First-principles data

We ran optB88-vdW on Ti2VSe6 (space group C2/m) and found that its average DOS within approximately ±0.2 eV of the Fermi level is 0.536 states/eV per atom, its spin polarization near the Fermi level is 56.62 % and its largest single-site spin moment (m_max) is 1.101 μ_B.
When Ti₂InTe₄ (space group P2/m, monoclinic) is calculated with optB88-vdW (remark: doubtful), the average DOS within approximately ±0.2 eV of the Fermi level is 0.724 states/eV per atom.
When NiPtBi3 (space group P21/m) (at 2 GPa) is calculated with HISS+SOC, the average DOS within approximately ±0.2 eV of the Fermi level is 0.403 states/eV per atom.
When InAuSn (space group I4/mmm, tetragonal) is calculated with OFR2, the average DOS within approximately ±0.2 eV of the Fermi level is 0.442 states/eV per atom.
We ran r²SCAN on Hf₂PdC (space group Cmcm, orthorhombic) and found that its average DOS within approximately ±0.2 eV of the Fermi level is 0.518 states/eV per atom.
When LaCoGa5 (space group P4/mmm) is calculated with GGA-PBEsol, the average DOS within approximately ±0.2 eV of the Fermi level is 0.348 states/eV per atom.
When CuAsSe₄ (space group C2/m, monoclinic) is calculated with LDA, the average DOS within approximately ±0.2 eV of the Fermi level is 0.539 states/eV per atom.
We ran LDA on NbZrN₂ (space group P6̄m2, hexagonal) and found that its average DOS within approximately ±0.2 eV of the Fermi level is 0.377 states/eV per atom.
When fluorite-type AuIn₂ (+3% biaxial (110) strain at constant perpendicular cell length) is calculated with HSE, the average DOS within approximately ±0.2 eV of the Fermi level is 0.321 states/eV per atom, the mean Fermi velocity ⟨v_F⟩ is 13.45 10⁵ m/s and the average in-plane stress (σ_xx + σ_yy)/2 (tensile > 0) is 2.830 GPa.
We ran HSE12s on GeBi2Se2Te2 (space group R-3m) and found that its average DOS within approximately ±0.2 eV of the Fermi level is 0.401 states/eV per atom.
When BaAg₂As₂ (space group I4/mmm, tetragonal) is calculated with optB88-vdW, the average DOS within approximately ±0.2 eV of the Fermi level is 0.398 states/eV per atom.
We ran GGA-PBEsol on Hf₄ZnGaN₂ (space group P6̄m2, hexagonal) (+3% uniaxial deformation along [112̄0]) and found that its average DOS within approximately ±0.2 eV of the Fermi level is 0.303 states/eV per atom, its elastic strain energy is 9.355 meV per atom and its uniaxial stress (+ tensile, − compressive) is 6.803 GPa.
We ran GGA-PBEsol on W2NiAg (space group Pmm2) (at 4 GPa) and found that its average DOS within approximately ±0.2 eV of the Fermi level is 0.708 states/eV per atom and its mean Fermi velocity ⟨v_F⟩ is 3.591 10⁵ m/s.
When Cd2ZnTe3 (space group Immm) is calculated with AM05, the average DOS within approximately ±0.2 eV of the Fermi level is 0.511 states/eV per atom.
We ran r²SCAN on Cr3Fe2Co2 (space group Cm) and found that its average DOS within approximately ±0.2 eV of the Fermi level is 0.893 states/eV per atom, its spin polarization near the Fermi level is -5.49 % and its largest single-site spin moment (m_max) is 2.571 μ_B.
We ran MS2 on Fe4Rh (space group I4/m) and found that its average DOS within approximately ±0.2 eV of the Fermi level is 0.734 states/eV per atom, its spin polarization near the Fermi level is 20.03 % and its largest single-site spin moment (m_max) is 2.642 μ_B.
When Mg₄LaAl₃ (space group P4/mmm, tetragonal) (-2% equibiaxial strain in (100)) is calculated with r²SCAN, the average DOS within approximately ±0.2 eV of the Fermi level is 0.336 states/eV per atom, the elastic strain energy is 6.195 meV per atom and the average in-plane stress (σ_xx + σ_yy)/2 (tensile > 0) is -2.139 GPa.
When MgRuCuZn (space group Pmmm, orthorhombic) is calculated with HSE, the average DOS within approximately ±0.2 eV of the Fermi level is 0.233 states/eV per atom and the mean Fermi velocity ⟨v_F⟩ is 8.032 10⁵ m/s.
We ran PBEsol+SOC on Co₂CuIn₂ (space group I4/mmm, tetragonal) and found that its average DOS within approximately ±0.2 eV of the Fermi level is 0.890 states/eV per atom, its largest single-site spin moment (m_max) is 1.493 μ_B and its largest single-atom μ_orb (magnitude) is 0.075 μ_B.
We ran PBEsol+D3 on Te₃Se₄ (space group C2/m, monoclinic) (6 GPa) and found that its average DOS within approximately ±0.2 eV of the Fermi level is 0.382 states/eV per atom.
When CaCuBi (space group F-43m) is calculated with r²SCAN, the average DOS within approximately ±0.2 eV of the Fermi level is 0.038 states/eV per atom and the E − E(P63/mmc) is 16.07 meV per atom.
When Ru6PtNi2 (space group P-3m1) (on the lattice of Fe6PtNi2) is calculated with PBEsol+SOC, the average DOS within approximately ±0.2 eV of the Fermi level is 1.124 states/eV per atom.
When HfV₂C₂ (space group R3̄m, rhombohedral) (+3% axial strain along [112̄0] at fixed cross-section) is calculated with MVS, the average DOS within approximately ±0.2 eV of the Fermi level is 0.412 states/eV per atom.
When Cr₃B₄ (space group Immm, orthorhombic) (-0.8% uniaxial deformation along [001]) is calculated with v2-sregTM, the average DOS within approximately ±0.2 eV of the Fermi level is 0.645 states/eV per atom.